compound  symmetry  functional  elastic constant C44 [GPa]  Poisson's ratio (Hill average)  longitudinal speed of sound in a polycrystal [km/s]  transverse speed of sound in a polycrystal [km/s]  elastic Debye temperature [K]
Ba3Zr2SnO9  P-3m1  SevenNet-l3i5 (machine-learned potential)  92.24  0.252  6.508  3.746  500.7
Zn$_{3}$Cd$_{3}$S$_{5}$Te  P3m1, no. 156  PET-OMAD-S (machine-learned potential)  14.54  0.357  4.227  1.995  233.9